First-principles data

| Crystal | Space group | Method | V/N [Å3/atom] |
|---|---|---|---|
| La₃YAu₄Si₄ | C2/m, no. 12 | PET-OMat-S (machine-learned potential) | 23 |